DFT results

Q: What does DFT-r2SCAN give for Al on Hf's site next to Zr on Hf's site in monoclinic HfO2 (P21/c)?
A: The pair binding energy (Al_Hf^{0} + Zr_Hf^{0} -> (Al_Hf-Zr_Hf)^{0}, positive = bound) is 0.02 eV and the pair binding energy (Al_Hf^{-} + Zr_Hf^{0} -> (Al_Hf-Zr_Hf)^{-}, positive = bound) is 0.05 eV.

Q: What does DFT-HSE06 give for C on O's site next to interstitial H in bixbyite In2O3 (Ia-3) (remark: C_O–H_i(+7) may not be converged; C_O(+6) may not be converged)?
A: The pair binding energy (Fermi level at the host's own trapped hole's level, positive = bound) is -1.51 eV.

Q: What does PBE0 give for the vacancy–vacancy complex (V_Mg–V_Mg) in periclase (magnesium monoxide) (remark: v_Mg–v_Mg(0) can rearrange into a lower defect; the host may rearrange around v_Mg–v_Mg(0))?
A: The pair binding energy (V_Mg^{0} + V_Mg^{0} -> (V_Mg-V_Mg)^{0}, positive = bound) is 1.21 eV.

Q: What does DFT-r2SCAN give for C on Ge's site next to interstitial Li in diamond-cubic Ge (Fd-3m)?
A: The pair binding energy (C_Ge^{0} + Li_i^{+} -> (C_Ge-Li_i)^{+}, positive = bound) is -0.10 eV.

Q: What does DFT-HSE06 give for the yttrium–yttrium complex (Y_Hf–Y_Zr) in ordered Hf0.5Zr0.5O2 (Pc) (long-range-ordered alloy) (remark: the host may rearrange around Y_Hf–Y_Zr(+2); the host may rearrange around Y_Hf(+1); the host may rearrange around Y_Zr(+1))?
A: The pair binding energy (Y_Hf^{+} + Y_Zr^{+} -> (Y_Hf-Y_Zr)^{2+}, positive = bound) is 0.62 eV.

Task: estimate the DFT-HSE06 result for C on O's site next to Zn on Ga's site in beta-Ga2O3 (C2/m).
Answer: pair binding energy (Fermi energy at mid-gap, positive = bound) 2.27 eV, pair binding energy (Fermi energy at the conduction band edge, positive = bound) -1.03 eV and pair binding energy (neutral defects, positive = bound) 1.70 eV

Task: estimate the DFT-HSE06 result for the boron–carbon complex (B_Al–C_N) in wurtzite aluminium nitride (P63mc) (remark: B_Al–C_N(+5) has rearranged away from the named sites; B_Al–C_N(+5) may not be converged; C_N(+4) may not be converged).
Answer: pair binding energy (B_Al^{+} + C_N^{4+} -> (B_Al-C_N)^{5+}, positive = bound) 2.96 eV

Q: What does DFT-HSE06 give for the vacancy–hydrogen complex (V_O–H_i) in α-quartz silicon(IV) oxide (remark: v_O–H_i(+3) is lower with its parts further apart; v_O–H_i(+3) may not be converged)?
A: The pair binding energy (V_O^{2+} + H_i^{+} -> (V_O-H_i)^{3+}, positive = bound) is -1.66 eV.

Q: What does DFT-HSE06 give for the beryllium–carbon complex (Be_B–C_N) in h-boron nitride?
A: The pair binding energy (Fermi energy at the valence band edge, positive = bound) is 0.60 eV, the pair binding energy (Fermi energy at mid-gap, positive = bound) is -1.13 eV, the pair binding energy (Fermi energy at the conduction band edge, positive = bound) is -1.84 eV and the pair binding energy (neutral defects, positive = bound) is 0.40 eV.

Q: What does DFT-HSE06 give for the sulfur–hydrogen complex (S_C–H_i) in 4H-carborundum (remark: S_C–H_i(+3) is lower with its parts further apart)?
A: The pair binding energy (Fermi energy at the valence band edge, positive = bound) is -0.78 eV.

Q: What does DFT-HSE06 give for B on Be's site next to F on O's site in wurtzite BeO (P63mc) (remark: B_Be–F_O(-3) can rearrange into a lower defect; B_Be–F_O can rearrange into a lower defect)?
A: The pair binding energy (B_Be^{2-} + F_O^{-} -> (B_Be-F_O)^{3-}, positive = bound) is 2.76 eV.

Task: estimate the DFT-r2SCAN result for Si on Ge's site next to Si on Ge's site in alpha-quartz GeO2 (P3121).
Answer: pair binding energy (Si_Ge^{0} + Si_Ge^{0} -> (Si_Ge-Si_Ge)^{0}, positive = bound) 0.01 eV